Simulation summary

Crystal  Symmetry  System  Theory  Result
ordered Ga0.5Al0.5As0.75Sb0.25  No. 35  -  HSE06  longest Sb bond length in the first coordination shell 2.604 angstrom
Bi2Sc6SbS3  No. 12  +0.8% axial strain in the [010] direction  r2SCAN  longest Sb bond length in the first coordination shell 2.917 angstrom; average strain perpendicular to the loading direction -0.203 %
orthorhombic antimony(III) sulfide  -  -  HSE06+D3  longest Sb bond length in the first coordination shell 2.823 angstrom
AlGa3N3Sb  No. 8  -1.2% equibiaxial strain in (001)  r2SCAN  longest Sb bond length in the first coordination shell 2.473 angstrom; out-of-plane strain normal to (001) 1.513 %
In4GaAsSb4  Imm2  +2.4% biaxial strain in the (001) plane  r2SCAN  longest Sb bond length in the first coordination shell 2.838 angstrom; out-of-plane strain normal to (001) -2.516 %
Nb2TaSb3  No. 44  at a pressure of 6 GPa  r2SCAN  longest Sb bond length in the first coordination shell 2.776 angstrom; relative volume variation -3.976 %
SbNbO4  No. 36  +1.6% equibiaxial strain in (001)  HSE06  longest Sb bond length in the first coordination shell 2.170 angstrom; out-of-plane strain normal to (001) -1.544 %